First-principles data

Cs2F2H4KNa3 (C2, No. 5) was studied in PBEsol, where its electron effective mass equals 0.69 electron masses.
Pt3S8Zr (P-3m1, No. 164) was studied in HSE06, where its electron effective mass equals 0.61 electron masses.